At the level of a mean-field microkinetic model on RPBE//rev-vdW-DF2 (worse than guessing on published processes), thermal ALD of Ti5Si3 on Si/Ti-terminated Ti5Si3(0001) from Ti(CH3)2Cp2, then SiH3Cl (doses: 10 Pa for 2 s then 100 Pa for 10 s, with 5 s purges) (remark: this model missed its lab check; the model has no sink for the precursor's carbon, so any that stays limits growth; no growth of Ti5Si3, with solid SiC favoured; that may be false, as this functional puts deposition too far uphill) shows a net areal density of Si atoms added per cycle at 400 °C of 0.00 atoms/nm² and a net areal density of Ti atoms added per cycle at 400 °C of 0.00 atoms/nm².

At the ωB97M-V/SMD//B3LYP-D4 level, GeH2(OH)–SGeH3 + H2O (aqueous Ge–S cleavage, GeS2 cluster model) (extra explicit H2O: 3, medium: pure water, mechanism: associative) (remark: this method missed its lab check; rough, as its top isn't a saddle) shows a log10 of the reaction rate per bond in 1/s from the Eyring equation for pure water at 25 °C of -3.4.

According to HSE06-D3(BJ)//r2SCAN+rVV10, the reaction Ga(TMEDA)* + 3 F* → GaF3(TMEDA)(g) (TMEDA = tetramethylethylenediamine) at the added Ga atom (originally bonded to 6 F) on GaF3(01-12) with one added GaF3 unit (in-plane supercell area: 2.01 nm2) (remark: not checked against measurements) has an energy to desorb the etch product of 3.48 eV.

According to PBEsol ΔSCF on HSE06 geometries, a Si atom (bonded to 1 H at 1.45 Å and 3 O at 1.63 to 1.64 Å; bonded to the added H; 0.6 Å into the amorphous SiO2 from the interface) at interstitial H (charge -1; 1.5 Å into the amorphous SiO2 from the interface) in a stack of amorphous SiO2 with an amorphous HfO2 overlayer (remark: atoms' shifts narrowly missed their lab check; one small model of the interface; the frozen core made Si's shifts 12% too large in test molecules) has a Si 2p binding energy shift with respect to the same atom without the defect of -1.19 eV, a Si 2p core-level shift in the initial-state approximation, with respect to the same atom in the absence of the defect of -1.09 eV and a screening part of the defect-induced Si 2p core-level shift (same atom, with vs. without the defect) of -0.10 eV.